Computed values

Compound; Symmetry; Case; Theory; Remark; Formation energy [eV]
Cs2TeCl4I2; I4/m; neutral Cl-on-I antisite, 36-atom cell, from the pure elements; LDA; doubtful: it includes the strain energy of another functional's geometry; -0.34
Ga3NPAs; P3m1; neutral Ga vacancy (site 4 of 6), 36-atom cell, from the pure elements; LDA; doubtful: it includes the strain energy of another functional's geometry; 2.93
tetragonal Pd₅SnSe; P4/mmm; Se_Pd (q = 0) defect (12-fold site), 28-atom simulation cell, with respect to the elemental phases; r²SCAN; -; 1.53
trigonal Ta₂WN₃; P3; Va_N (q = 0) defect, 36-atom simulation cell, with respect to the elemental phases; r²SCAN; doubtful; 1.55
Zn3Se2Te; C222; neutral Se vacancy (site 1 of 3), 24-atom cell, from the pure elements; optB88-vdW; doubtful: it includes the strain energy of another functional's geometry; 3.81
monoclinic ScCu₉In₂; C2/m; Va_In (q = 0) defect, 36-atom simulation cell, with respect to the elemental phases; HSE06; doubtful: it includes the strain energy of another functional's geometry; 1.25
cubic SnGe₄SiN₈; F-43m; Si_Ge (q = 0) defect, 28-atom simulation cell, with respect to the elemental phases; OFR2; doubtful: it includes the strain energy of another functional's geometry; -2.16
orthorhombic Ta₆NbMo; Cmmm; Cᵢ (q = 0) defect, 32-atom simulation cell, with respect to the elemental phases; HSE06; doubtful: it includes the strain energy of another functional's geometry; -1.62
monoclinic CaY₂Rh₉; C2/m; Va_Rh (q = 0) defect (site 1 of 3), 36-atom simulation cell, with respect to the elemental phases; r²SCAN+D3(BJ)-ATM; -; 2.03
monoclinic Sr₂Sc₂O₅; C2/m; Va_O (q = 0) defect (3-fold site), 36-atom simulation cell, with respect to the elemental phases; AM05; doubtful: it includes the strain energy of another functional's geometry; 6.53
trigonal Ta₄Nb₂C₃; P3m1; Bᵢ (q = 0) defect, 36-atom simulation cell, with respect to the elemental phases; PET-OMAD-S (machine-learned potential); -; -0.45
monoclinic Mg₃IrZn₈; Cm; Va_Zn (q = 0) defect (site 2 of 4), 36-atom simulation cell, with respect to the elemental phases; r²SCAN+SOC; doubtful: it includes the strain energy of another functional's geometry; 0.76
Ba4BiI5; Immm; neutral I vacancy (6-fold site), 30-atom cell, from the pure elements; WC; doubtful: it includes the strain energy of another functional's geometry; 4.69
tetragonal MoNi₉Ga₂; P4/mmm; Va_Ga (q = 0) defect, 48-atom simulation cell, with respect to the elemental phases; PET-MAD-S 1.6 (machine-learned potential); -; 3.09
Y2Sc5GaN8; C222; neutral N interstitial, 32-atom cell, from the pure elements; LDA; doubtful: it includes the strain energy of another functional's geometry; 0.22
trigonal Sn₃GeS₃Se₅; P3m1; Va_Se (q = 0) defect (site 2 of 5), 48-atom simulation cell, with respect to the elemental phases; PET-OMat-S (machine-learned potential); doubtful: it includes the strain energy of another functional's geometry; 0.95